DFT results

DFT-PBEsol run on TiRuNi2Si8 (space group Cmmm) finished: volume = 14.1 Å³/atom
DFT-PBE run on trigonal Ba2TiNbS6 (space group P-3m1), -1.6% strain applied along the [1-100] axis (remark: doubtful) finished: density of states within about 0.2 eV of the Fermi level = 0.109 states/eV per atom